rev-vdW-DF2 gives bond cleavage in CH$_3$OH* to yield CH$_3$O* and H* on Ru(10$\bar{1}$5) with an acetylacetonate adlayer of 1.8 ligands nm⁻² (1.69 nm² cell, acac: acetylacetonate) (remark: this method missed its lab check on clean surfaces' barriers; the barrier may be too high, as the path starts above the reactants' lowest state) an activation barrier from the adsorbed reactant of 1.24 eV and a reverse activation barrier from the separately adsorbed products of 1.82 eV.
RPBE//rev-vdW-DF2 gives the reaction CH3CH2I* → C2H5* + I* on Mo(110) precovered with 1.7 C6H6 per nm² (1.75 nm² cell) (remark: further bonds break past the saddle) an activation barrier from the adsorbed reactant of 0.14 eV and a reverse activation barrier from the separately adsorbed products of 1.76 eV.
optB88-vdW//rev-vdW-DF2 predicts that the reaction Rh(C2H4)2(acac)* → Rh(C2H4)2* + acac* on Rh(211) precovered with 11.2 H per nm² (1.78 nm² cell, acac: acetylacetonate) (remark: the same calculation in rev-vdW-DF2 missed its lab check on clean surfaces' barriers) has an activation barrier from the adsorbed reactant of 0.46 eV, an energy of the transition state relative to the gas-phase reactant of -1.51 eV and an energy of the transition state less that on the clean surface, both relative to the gas of 0.89 eV.
optB88-vdW//rev-vdW-DF2 gives (CH$_3$)$_3$CNH$_2$* → CH$_3$C(CH$_2$)(CH$_3$)NH$_2$* + H* on EtCp-precovered Ir(111) (1.9 EtCp/nm²) (1.61 nm² cell) (remark: the same calculation in rev-vdW-DF2 missed its lab check on clean surfaces' barriers) an activation barrier from the adsorbed reactant of 1.05 eV.